[transition-state theory on HSE06-D3(BJ)//r2SCAN+rVV10] a-HfO2 with a surface OH coverage of 6.7 per nm², reaction Hf(NMe2)4 → HfC8H24N4(H)* (in which the surface's O-H bond parts, with what it took from the surface in brackets; Hf(NMe2)4 = tetrakis(dimethylamido)hafnium) at a full inhibitor layer of benzotriazole (bound by benzotriazole + OH* → C6H4N3* + H2O; 4.2 per nm²), lateral cell area 1.19 nm², under 10 Pa of gas (remark: not checked against measurements; a product has no bond to the surface, and might desorb; includes a rearrangement of the surface; one patch of a glass that a learned potential made; other bonds change too; the inhibitors move aside, over an unknown barrier; with estimated vibrations): log10 of the net turnover frequency in s⁻¹ at 150 °C, neglecting competing reactions = -27.0, log10 of the net turnover frequency in s⁻¹ at 250 °C, neglecting competing reactions = -22.9, log10 of the net turnover frequency in s⁻¹ at 350 °C, neglecting competing reactions = -20.1
[transition-state theory on rev-vdW-DF2//r2SCAN+rVV10] clean Cu(111) surface, reaction [C5H7N2]* + Ru(tmm)(CO)3 → [C5H7N2]Ru(tmm)(CO)2* + CO (Ru(tmm)(CO)3 = tricarbonyl(trimethylenemethane)ruthenium) at a full inhibitor layer of 1,3-dimethylimidazol-2-ylidene (bound by IMe → C5H7N2* + ½ H2; 3.4 per nm²), lateral cell area 1.48 nm², under 10 Pa of gas (remark: not checked against measurements; from a constrained structure, not a true saddle; the final products' energy is unknown; with estimated vibrations): log10 of the net turnover frequency in s⁻¹ at 150 °C, neglecting competing reactions = -46.6, log10 of the net turnover frequency in s⁻¹ at 250 °C, neglecting competing reactions = -37.9, log10 of the net turnover frequency in s⁻¹ at 350 °C, neglecting competing reactions = -32.0
[transition-state theory on HSE06-D3(BJ)//r2SCAN+rVV10] a-SiO2 with a surface OH coverage of 4.1 per nm², reaction O-H* + Ru(EtCp)2 → O-Ru(EtCp)* + EtCpH (Ru(EtCp)2 = bis(ethylcyclopentadienyl)ruthenium) at a full inhibitor layer of (dimethylamino)dimethyl(3,3,3-trifluoropropyl)silane (bound by SiMe2(C2H4CF3)(NMe2) + H* → SiC5H10F3* + C2H7N; 2.1 per nm²), lateral cell area 1.45 nm², under 10 Pa of gas (remark: not checked against measurements; an unconfirmed saddle; one patch of a glass that a learned potential made; the separated products may be too high; the slab has a lower form; with estimated vibrations): log10 of the net turnover frequency in s⁻¹ at 150 °C, neglecting competing reactions = -33.3, log10 of the net turnover frequency in s⁻¹ at 250 °C, neglecting competing reactions = -27.6, log10 of the net turnover frequency in s⁻¹ at 350 °C, neglecting competing reactions = -23.7